Simulation summary

An ordered monolayer of the carboxylic acid C9H18O2 (R-COOH → RCOO* + H*, R = octyl, H* on a surface anion) on bare tetragonal SrTiO3(001), SrO-ended was studied in r2SCAN+rVV10 on rev-vdW-DF2 geometries (remark: not checked against measurements; a small difference, which magnifies errors), where its reaction energy ΔE_r per molecule inserted into the monolayer (from 3.30 to 4.95 molecules/nm², negative if downhill) equals -2.2 eV.